First-principles data

Crystal  Space group  Theory  Result
C14H10FNO2  P21  r²SCAN+rVV10  electron effective mass m_e* along the a direction 1.8 m₀; electron mass parallel to the b-axis 30 m₀
alpha-sodium monouranate  -  r²SCAN  electron effective mass m_e* along the c direction 5.6 m₀; electron effective mass m_e* along the a direction 27 m₀
RbBaAs3  C2/m  r²SCAN+rVV10  electron mass parallel to the b-axis 0.59 m₀; electron mass 9° off the c-axis 0.78 m₀; m_e* (9° from a*) 2.9 m₀
tetragonal spinel iron chromite  -  r²SCAN+U  m_e* in the ab plane 0.83 m₀; electron effective mass m_e* along the c direction 1.4 m₀
C9H17NO2  P-1  r²SCAN+rVV10  effective mass of electrons at an angle of 11° to the crystallographic a axis 2.4 m₀; electron effective mass at 8° from the b axis 3.4 m₀; electron effective mass in a direction tilted 6 degrees from the perpendicular to the ab plane 13 m₀
C15H9F5N2O  P-1  r²SCAN+rVV10  effective electron mass at 16° to the [101] direction 1.5 m₀; effective electron mass at 13° to the [11−1] direction 10 m₀; effective electron mass at 16° to the [1−1−1] direction 36 m₀
CsBe2GaF8  R-3m  r²SCAN  m_e* in the ab plane 0.70 m₀; electron effective mass m_e* along the c direction 0.71 m₀
C10H7NO2  P-1  r²SCAN+rVV10  effective mass of electrons at an angle of 13° to the crystallographic a axis 3.6 m₀; electron effective mass at 23° from the normal to the ac plane 6.8 m₀; electron effective mass in a direction tilted 16 degrees from the perpendicular to the ab plane 12 m₀